CeZrN3 [C2/m]; the learned potential PET-OMATPES, at its own relaxed structure and not DFT's; volume V after geometry optimisation with a machine-learned force field: 13.60 Å3/atom; MLIP formation energy (MLIP-relaxed structures): -1.396 eV atom⁻¹; ΔE_MLIP vs. competing phases (all phases MLIP-relaxed): 208 meV per atom
AlMg2AgS4 [Pmn21]; HSEsol; magnetic moment per atom: 0.00 Bohr magnetons per atom
BeTiSi [P63/mmc]; PBE; mean atomic volume: 12.7 Å3/atom
VSCl3 [P2/c]; r2SCAN+U+rVV10; magnetic moment per atom: 0.00 Bohr magnetons per atom
Sn12Pt4La [Im-3]; r²SCAN; calculated energy band gap: 0.00 eV
cobalt dioxide [Pnnm]; r2SCAN+U; B0: 247 GPa
ScCu2Si2 [I4/mmm]; PBE; magnetic moment per atom: 0.00 Bohr magnetons per atom
TcMnBa2O6 [P-3m1]; r2SCAN+U; magnetic moment per atom: 0.00 Bohr magnetons per atom